{"formula": "Zr2Hf2CN2", "sg": "R3m", "case": "-0.75% biaxial strain in the (0001) plane", "xc": "PW91", "D(E) averaged from about 0.2 eV below to about 0.2 eV above EF [states/eV per atom]": 0.386}